Simulation summary

With r²SCAN+rVV10, we obtain for a polar o-phase (Pca21) ZrO2 (001) film with 6 layers of metal ions and vacuum on both sides (polar direction c, strained -1.5% along both in-plane directions, no surface passivation, sides designated by the polarization of the bulk-truncated slab) (remark: not checked against measurements; the film left that phase as it relaxed, and what it became depends on the search) an average M–O_3c bond length on the negative polar face of 2.06 Å and a mean net atomic charge from Bader analysis for oxygen bonded to 3 cations on the face at the negative end of the polarisation of -1.29 e. Calculations on the gas-phase dissociative ionization e⁻ + HfF4(OH2) → HfF3(OH2)⁺ + F + 2 e⁻ with CCSD(T)//ωB97X-D3(BJ) (remark: not checked against measurements) yield a thermochemical threshold Eth(0 K) of 13.18 eV. With harmonic transition-state theory on optB88-vdW//rev-vdW-DF2, we obtain for the formation of 2 OH* from H2O2* on Ir(111) at a precoverage of 7.8 CO nm⁻² (in-plane cell area 1.03 nm²) (remark: the same calculation in rev-vdW-DF2 missed its lab check on clean surfaces' barriers; the layer rearranges into a higher form than its reference, and a lower one may exist; any barrier to entering the layer is left out) a decadic logarithm of the reactive sticking coefficient at 300 °C in the absence of blocking by the layer of -0.7. With r2SCAN meta-GGA, we obtain for Si on Al's site in θ-Al2O3 (C2/m) (charge +1, Cs symmetry, atom: the defect's Si, with 4 O as neighbours) a single-atom spring constant k_max along the stiffest direction with all other atoms clamped of 47.9 eV/Å², an on-site force constant along the intermediate principal axis (all other atoms fixed) of 44.5 eV/Å² and a self-force constant along the softest principal axis with the rest of the lattice frozen of 37.6 eV/Å². Calculations on an Al atom (bonded to 3 O at 1.76 to 1.78 Å and 1 N at 1.89 Å; bonded to the added N; 5.2 Å into the amorphous Al2O3 from the interface) at an O vacancy with added N (charge +1; 5.3 Å into the amorphous Al2O3 from the interface) in a stack of amorphous Al2O3/amorphous InGaZn4O7 heterostructure with r²SCAN ΔSCF on HSE06 geometries (remark: atoms' shifts narrowly missed their lab check; one small model of the interface; the frozen core made Al's shifts 12% off in test molecules) yield a XPS binding-energy shift of Al 2p from the same atom's defect-free value of 0.09 eV. Calculations on an O atom (bonded to 1 In, 1 Ga and 1 Zn; 3.14 Å from the defect) at an O vacancy holding one H (charge -1; as H on metal; the missing O was bonded to 1 In and 2 Zn; nearest metals Zn at 1.8 Å, In at 1.9 Å, Zn at 1.9 Å, In at 3.1 Å and Ga at 3.5 Å) in amorphous In-Ga-Zn oxide (In:Ga:Zn = 3:1:2) with LAK on r²SCAN geometries (remark: such values missed their lab check; a learned potential made the glass; it may ionize in a larger cell; metals trap two of the electrons, and in HSE06 such forms are almost never as stable as charge +1) yield an oxygen-17 quadrupolar coupling C_Q of 4.86 MHz. Calculations on one oxygen atom introduced into the amorphous NbN structure (averaged over supercells, rate-determining saddle of the easiest path percolating through the periodic cell) with r2SCAN meta-GGA (remark: a learned potential made the glass) yield a minimum O–host separation of 2.07 Å and a coordination number of O of 5.3. Calculations on Li_i-Lu_Hf in monoclinic HfO2 (P21/c) (charge +1, spin 1/2, about C1 symmetry, nucleus: Li with 5 O at 1.80 to 2.31 Å, 2 Hf at 2.48 to 2.75 Å and 1 Lu at 2.60 Å, part of the defect, 3.43 Å from the atom with the most spin) with HSE06 hybrid DFT yield an A(⁷Li) principal value (smallest in magnitude) of 0.79 MHz, an intermediate-magnitude principal value of the ⁷Li hyperfine tensor of -0.79 MHz and a ⁷Li A-tensor eigenvalue with the largest absolute value of -1.25 MHz. With HSE06 on r²SCAN geometries, we obtain for an O atom (bonded to 2 Ga and 1 Zn; 2.81 Å from the defect) at an O vacancy holding one H (charge -1; as H on metal; the missing O was bonded to 2 Ga and 1 Zn; nearest metals Ga at 1.7 Å, Zn at 2.0 Å, Ga at 2.5 Å, Zn at 3.0 Å and Ga at 3.1 Å) in a-GaZnO (Ga:Zn = 2:1) (remark: such values missed their lab check; a learned potential made the glass; metals trap two of the electrons) an oxygen-17 quadrupolar coupling C_Q of 5.33 MHz. With r2SCAN meta-GGA, we obtain for a regular O atom near the interface of SiO2 on Si0.5Ge0.5(001) strained to Si (0.3 Å into the Si0.5Ge0.5 from interface 1, total charge +1, reaction: H in a bond of the channel → H on the interface's O) (remark: one path at one site in one model; more than one step, with one saddle converged; only H's modes are counted; not checked against measurements) a zero-point energy contribution to the forward reaction barrier for hydrogen (¹H) of -0.110 eV, a ZPE correction to the forward barrier (D) of -0.078 eV, a zero-point shift of the backward barrier, protium of -0.197 eV, a ZPVE correction to the reverse reaction barrier with D of -0.139 eV, a ΔE_ZPE (reaction, H) of 0.087 eV and a ZPE correction to the reaction energy (D) of 0.062 eV. Calculations on Si diffusion along the Σ19 (116)[1-10] symmetric tilt grain boundary in bcc Mo with r2SCAN meta-GGA (remark: this method missed its lab check) yield an activation enthalpy of diffusion in the [1-10] direction, including any defect formation enthalpy of 1.53 eV. With r2SCAN meta-GGA, we obtain for Cd on In's site at the P core of the 30° Shockley partial in InP (F-43m) (Burgers vector 1/6⟨112⟩, line along ⟨110⟩, glide plane (111), core structure: glide set, with its core atoms paired along the line, one defect per 16.7 Å of line) (remark: this method missed its lab check in Si; includes the potential of a charged line, which depends on the cell) a defect–dislocation interaction energy at defect charge q = -1, with attraction counted as positive of 0.38 eV. Calculations on a Si dangling bond (backed by two O and one Si) with added NH2 near the interface of SiO2 on Si0.75Ge0.25(110) strained to Si (1.4 Å into the amorphous SiO2 from interface 1) with r2SCAN meta-GGA (remark: one site in one model; the site was built around H, so may be tight; a lower structure may be missing; not checked against measurements) yield a ΔE_pass vs. N2 and H2 molecules, Fermi level at the Si0.75Ge0.25 midgap (exothermic < 0) of -2.91 eV and a passivation energy ΔE_pass with NH3 as precursor and 1/2 H2 as by-product (negative = exothermic), EF at midgap of Si0.75Ge0.25 of -1.92 eV. Calculations on P_Si-C_N in Si2N2O (Cmc21) (charge -1, spin 1/2, about C1 symmetry, nucleus: Si with 1 O at 1.63 Å and 3 N at 1.71 to 1.74 Å, 3.0 Å from the atom with the most spin) with r²SCAN on HSE06 geometries (remark: this charge is never the stable one; the isotropic part lacks core polarization) yield an A_iso(²⁹Si) of -28.4 MHz and a ²⁹Si anisotropic HFCC A_aniso (A∥ = A_iso + 2A_aniso) of -1.99 MHz. With ωB97M-V/SMD//B3LYP-D4, we obtain for the intermediate in the aqueous cleavage of the Si-O bond of Si(OH)3-OCH3 (a cluster model of deposited SiO2) by water (helped by H3PO4) (3 further explicit waters, etchant at 1 mol/L, associative path; at this point: adduct) a Wiberg index of the scissile Si–O bond to the leaving group of 0.40, an IAO net charge q(Si) of the central atom of 1.89 e and an IAO charge on the leaving O of -0.57 e. Calculations on the gas-phase ion-pair formation e⁻ + ZrPh(OMe)3 → ZrPh(OMe)2⁺ (rearranged) + OCH3⁻ + e⁻ with PBE0-D3(BJ)//ωB97X-D3(BJ) (remark: not checked against measurements) yield a thermochemical threshold Eth(0 K) of 9.07 eV. With PBE0-D3(BJ) on r²SCAN+rVV10 geometries, we obtain for the reaction Hf-O + H2 → Hf-H + H-O of one molecule with one Hf-O bond in non-crystalline HfAl2O5 (for the bond with the lowest-energy transition state found) (remark: barely checked against measurements; a learned potential made the glass; probably about 0.2 eV too low, to judge by coupled cluster on molecules; the search is unsure in glasses with a metal; the attacked bond doesn't fully break; includes the molecule's move from another atom, where it may react more easily) an activation energy relative to the molecule's lowest-energy state next to the bond of 0.54 eV. With r²SCAN ΔSCF, we obtain for Mg_B-B_N in h-BN (at the measured lattice, charge +3, atom: N with 4 B at 1.55 to 1.57 Å, 1.6 Å from the defect) (remark: such values missed their lab check) a ΔEB(N 1s) relative to the perfect crystal of 4.27 eV, an initial-state component of the nitrogen 1s XPS chemical shift, referenced to the defect-free host of 4.43 eV and a screening contribution to the N 1s binding-energy shift with respect to the pristine crystal of -0.16 eV. With r²SCAN + one-dimensional multiphonon theory with HSE06 coupling, we obtain for S on As's site next to a vacancy of As in zinc-blende GaAs (F-43m) (net spin 1 μB at charge +1 and 0 μB at charge 0) (remark: one charge is never the lowest (negative U); one vibration describes it poorly; such values missed their lab check badly, and real capture can be far faster) a hole capture cross-section σp at 300 K via direct multiphonon emission, defect charge q = 0 before capture of 7e-16 cm². Calculations on a vacant Si site holding 2 added H near the interface between amorphous SiO2 and the amorphous InGaZnO4 beneath it (within non-crystalline SiO2, 1.8 Å from interface no. 1) with HSE06 hybrid DFT (remark: one site in one model; this method missed its lab check) yield a Fermi contact coupling of 17O at the atom carrying the most spin, charge state +2 of -41.0 MHz. With HSE06 on r²SCAN geometries, we obtain for an extra Sr atom in porous OSG (SiCOH) with CH3:Si = 2:3 (cell average, taking the minimum-energy configuration from each cell) (remark: not checked against measurements; the glass is a bond-switching model) a trap level Et − Ev (2+/0) of 4.41 eV. With r2SCAN meta-GGA, we obtain for GeTe (R3m) (polar rhombohedral structure, in shear on (10-11) along [-12-10], other stresses relaxed) a minimum Ge–Te distance at maximum stress among atoms that are neighbors in the unstrained crystal of 2.77 Å and a d_max(Ge–Te) at peak stress over pairs that are neighbors at zero strain of 3.35 Å. With DD-r²SCAN, we obtain for Pt_Al in wurtzite AlN (P63mc) (spin state with total moment 2 μB for defect charge -1 and 1 μB for defect charge -2) (remark: such barriers missed their lab check, and real ones can be far lower) a Marcus barrier for conduction-band electron capture by the -1 charge state of 0.79 eV. With ωB97M-V/SMD//B3LYP-D4, we obtain for aqueous hydrolysis of the silicon–nitrogen bond by H2O in silicon nitride modeled as the Si(OH)3-NHSi(NH2)3 cluster (competing associative path, not the lowest found, 3 extra explicit waters, pure water) (remark: this method missed its lab check; ωB97M-V's Si-N barriers are far below those from measured etch rates) a free energy of activation ΔG_act (25 °C, max. rise from reactants or any prior minimum) of 83.2 kJ mol⁻¹. Calculations on a neutral In atom on Ge's site in H/Ge(111) (A = 1.25 nm² per surface cell) with RPBE//r²SCAN+rVV10 (remark: r2SCAN+rVV10 missed its lab check) yield an E_seg(8→1) (negative = favourable) of 0.06 eV, a ΔE_seg from layer 8 to layer 2 (negative values favour segregation) of -0.02 eV, a segregation energy from layer 8 to layer 3, negative if favorable of -0.08 eV, an energy change on moving the substituent from the eighth atomic layer to the fourth (negative if favourable) of 0.00 eV and a segregation energy from the eighth atomic layer to the top atomic layer, with that site's H gone to the gas as ½ H2 (negative if favourable) of 0.20 eV. With ωB97M-V/C-PCM//B3LYP-D4, we obtain for the aqueous cleavage of the Si-O bond of Si(OH)2F-OSi(OH)3 (a cluster model of SiO2) by H3PO4 (4 further explicit waters, etchant at 1 mol/L, associative path) (remark: this method missed its lab check) a free energy of activation ΔG_act (25 °C, max. rise from reactants or any prior minimum) of 67.4 kJ mol⁻¹ and a log10 of the Eyring rate constant per bond (s⁻¹) at 25 °C and 1 M etchant of 1.0. Calculations on the gas-phase dissociative electron attachment e⁻ + Ge(OH)(Me-amd) → Ge(Me-amd) + OH⁻ (Me-amd: N,N'-dimethylacetamidinato) with CCSD(T)//ωB97X-D3(BJ) (remark: not checked against measurements) yield a thermochemical threshold Eth(0 K) of 2.40 eV. With rev-vdW-DF2, we obtain for the bond scission of adsorbed HCOOH that gives CHOH* and O* on rhodium (100) (remark: this method missed its lab check) a transition-state energy relative to the adsorbed reactant of 0.85 eV and a transition-state energy referenced to the vapour-phase reactant of 0.07 eV. With HSE06+D3(BJ)//r²SCAN+rVV10, we obtain for Ti_6 cluster on β-Si3N4(10-10) with 4.5 NH2 and 4.5 NH groups per nm² (most stable configuration found, no reaction with the surface) (remark: the same calculation in r2SCAN+rVV10 missed its lab check; may include a change of the surface itself; rests on an intact structure that is metastable against reacting with the surface) a binding energy per atom relative to isolated adatoms (positive = bound) of 1.29 eV, an average binding energy per atom of the supported cluster, free-atom reference (positive = bound) of 2.75 eV and a ΔE of fission into supported clusters of size 4 and 2 of 2.43 eV. Calculations on the gas-phase dissociative electron attachment e⁻ + TeMe(OtBu) → TeMe + OtBu⁻ with CCSD(T)//ωB97X-D3(BJ) (remark: not checked against measurements) yield a thermochemical threshold Eth(0 K) of 0.41 eV. With PBEsol at r²SCAN's lattice, we obtain for H_i-Y_Zr in ZrSiO4 (I41/amd) (charge 0, C1 symmetry, local vibrational mode: the 2nd highest of 4, a bend or wag of H across its bond to O) (remark: the structure may be metastable in r2SCAN) a harmonic wavenumber of 1227 cm^-1. With HSE06 on r²SCAN geometries, we obtain for an O atom (bonded to 2 Ga and 1 Zn; 3.13 Å from the defect) at an O vacancy (charge 0; the missing O was bonded to 1 Ga and 2 Zn; nearest metals Zn at 1.5 Å, Ga at 1.7 Å, Zn at 1.9 Å, Ga at 3.2 Å and In at 3.6 Å) in amorphous indium gallium zinc oxide with an atomic ratio of In:Ga:Zn = 1:4:1 (remark: such values missed their lab check; a learned potential made the glass; includes a lasting rearrangement of the glass) an oxygen-17 quadrupolar coupling C_Q of 5.89 MHz.